Computed values

- Al2Ga3InP6 (space group P-4m2, tetragonal), neutral antisite Al on the P sublattice (Al_{P}) (site 1 of 3), pure-element reservoirs, 24-atom supercell: r2SCAN meta-GGA (remark: doubtful: it includes the strain energy of another functional's geometry) formation energy 3.9 eV